Computed values

SrFePtP2 [I-4m2]; DFT (PBEsol); compression modulus 98 GPa
BaTiIrIn [F-43m]; DFT (PBEsol); formation enthalpy 0.2 eV per atom